Computed values

Ni3ScZn9 [C2/m] / r2SCAN meta-GGA / D_calc 7.57 g/cm3 / formation energy ΔEcp relative to the most competing phases -2 meV/atom / cohesive energy (E_coh) 2.66 eV/atom / density of states at the Fermi level 0.38 per eV per atom